First-principles data

## BeMgO2 in P3m1, (11-20) surface, 9.1 Å film
PBE results
electron affinity χ: 1.88 eV